crystal	symmetry	method	CBM effective mass [m0]
S3Zr	Cmcm, no. 63	r²SCAN+rVV10	0.80
Br6PbTlY	P-31c, no. 163	r²SCAN+rVV10	2.10